Task: estimate the DFT-PBEsol result for Cd on the Mn site in Li₃MnO₂F₂ (space group Cmmm) (1-in-4 replacement) (remark: doubtful: the moment doesn't fit the electron count, so bands are partly filled on this k-mesh).
Answer: net spin moment of the cell 4.875 μB and largest spin moment on one atom 3.554 μB

Q: What does r2SCAN+D3(BJ) give for a free-standing 2D crystal of TaSSe (space group P2₁/m) (1-layer slab) (remark: doubtful: it includes the strain energy of another functional's geometry)?
A: The formation energy is -0.99 eV/atom.

Q: What does HSEsol give for a neutral Hg interstitial in Hg2ZnS3 (space group P3m1) (24-atom cell)?
A: The calculated widest gap near the Fermi level is 0.630 eV and the calculated gap between filled and empty levels is 0.630 eV.

Task: estimate the DFT (LDA) result for N substituting for O (next to 1 I) in Rb2O6IBr (space group R3m) (16.7% N).
Answer: net spin moment of the cell 1 μB and largest spin moment on one atom 0.830 μB

Task: estimate the revPBE result for a free-standing 2D crystal of InGaSSe (space group R3m) (1-layer slab).
Answer: ionization potential 5.78 eV

Q: What does PET-OMat-S (machine-learned potential) give for CaLa₅ (space group C2/m)?
A: The shear modulus (Hill average) is 11.82 GPa and the Young's modulus (Hill average) is 30.08 GPa.

Q: What does HSE06+D3(BJ) give for a (010) thin film of CaSb₂ (~9 Å thick, outermost Ca replaced by La)?
A: The calculated band gap is 0.00 eV.

Q: What does WC give for L10 NiFe(110) surface (8.7 Å thick)?
A: The density of states within about 0.2 eV of the Fermi level is 0.919 states/eV per atom and the largest spin moment on one atom is 2.908 μB.

Task: estimate the PET-OMAD-S (machine-learned potential) result for ordered CdS₀.₈Se₀.₂(11-20) surface (space group R3m) (4.2 Å thick).
Answer: surface energy 0.34 J/m2

Task: estimate the DFT (LDA) result for Al₅GaN₆(10-10) surface (space group P31m) (4.7 Å thick).
Answer: ionization potential 5.66 eV

Q: What does rev-vdW-DF2 give for ordered Sn₀.₅Ge₀.₅Se (space group Pmc2₁)?
A: The lattice constant a is 4.021 Å, the lattice constant b is 4.476 Å, the lattice constant c is 11.32 Å, the density is 5.694 g/cm³, the mean distance to the nearest neighbour is 2.632 Å and the mean spacing of the layers is 5.660 Å.

Task: estimate the rSCAN result for Ru₂PtAg (space group P3m1) (remark: doubtful: it includes the strain energy of another functional's geometry).
Answer: formation energy 0.06 eV/atom

Q: What does DFT-PBE give for O on the N site (site 2 of 5) in ordered Ga₀.₂Al₀.₈N (space group R3m) (with 5% oxygen)?
A: The lattice constant a is 3.136 Å, the lattice constant c is 38.40 Å, the mean distance from the doped site to its 4 nearest neighbours is 1.980 Å and the change in volume per atom is 0.225 %.

Q: What does DFT (r2SCAN) give for HfNbCrN₃(11-20) surface (space group P3m1) (7.9 Å thick) (remark: doubtful: it includes the strain energy of another functional's geometry)?
A: The surface energy is 2.57 J/m2.

Experimentally, bulk AlSb (sphalerite, F-43m) has a band gap of 1.6 eV (298 K).
Task: estimate the PBEsol+D3(BJ) result for wurtzite AlSb(11-20) surface (8.7 Å thick).
Answer: calculated band gap 1.28 eV

Task: estimate the DFT-PBEsol result for a neutral Mo-on-W antisite in WMoN2 (space group P63/mmc) (32-atom cell).
Answer: density of states within about 0.4 eV of the Fermi level 0.389 states/eV per atom

Task: estimate the r2SCAN+rVV10 result for a neutral W vacancy in WTaTe4 (space group P-6m2) (24-atom cell, from the pure elements) (remark: doubtful: it includes the strain energy of another functional's geometry).
Answer: formation energy 2.45 eV

Q: What does PET-OMAD-S (machine-learned potential) give for a neutral Ge vacancy defect (next to 4 Si) in Si₃Ge₂Sn (space group Imm2) (30-atom supercell, referenced to the pure elements)?
A: The formation energy is 1.05 eV.

Task: estimate the DFT (r2SCAN) result for SnPbGe2Si2 (space group Cm).
Answer: mean distance from Sn to its 4 nearest neighbours 2.688 Å and mean distance from Pb to its 4 nearest neighbours 2.706 Å

Q: What does HSE06@PBE give for a sheet of Nb2SeS3Br4 (space group Cm) (2 layers)?
A: The calculated smallest direct gap is 2.175 eV.

Q: What does PET-OMat-S (machine-learned potential) give for Al₆CoNi₂ (space group P-31m)?
A: The shear modulus (Hill average) is 43.56 GPa, the Young's modulus (Hill average) is 116.0 GPa, the highest zone-centre vibration of the computed cell is 349.1 cm⁻¹, the energy of mixing from Al2Ni and Al2Co in the P-3m1 structure is 9.081 meV/atom, the Poisson's ratio (Hill average) is 0.332 and the longitudinal speed of sound in a polycrystal is 6.180 km/s.

Q: What does DFT-PBE give for SnGe₂(010) surface (space group Imm2) (film thickness: 12.8 Å, termination: H)?
A: The ionization potential is 4.41 eV.

Q: What does DFT-PBEsol give for the (001) surface of IrCoSi2 (space group P21) (13.7 Å film)?
A: The work function is 4.69 eV.

Q: What does PBEsol+D3 give for Zn on the Ga site in a sheet of ordered In₀.₅Ga₀.₅Te (1-in-9 replacement)?
A: The work function is 5.05 eV.

Q: What does PET-MAD-S 1.6 (machine-learned potential) give for ordered InSe₀.₅S₀.₅ (space group Pmn2₁)?
A: The energy of mixing from InS and InSe in the Pnnm structure is 6.459 meV/atom.

Task: estimate the DFT-PBEsol result for D022-TiGa₃(100) surface (space group I4/mmm) (7.5 Å thick).
Answer: density of states within about 0.2 eV of the Fermi level 0.725 states/eV per atom

Q: What does PBE+D3(BJ) give for SbInSe₂Te (space group Cm)?
A: The mean distance from In to its 6 nearest neighbours is 2.893 Å.

Q: What does PBEsol+U give for MgCdCo₄O₈ (space group F-43m)?
A: The electron effective mass is 0.86 m_e.

Q: What does DFT-PBE give for Sn₄S₆TeSe (space group R3m)?
A: The formation energy is -0.32 eV/atom.

Task: estimate the DFT-PBEsol result for Li4TaNb3O12 (space group R3).
Answer: volume 10.5 Å³/atom

Q: What does DFT (r2SCAN) give for Te on the S site in Ag₃SBr (space group R3) (1-in-7 replacement)?
A: The substitution energy is 0.13 eV.

Q: What does DFT (r2SCAN) give for neutral H at an interstitial site in GaAl₂N₃ (space group P2) (supercell size: 24 atoms)?
A: The largest shift of a host atom is 0.323 Å.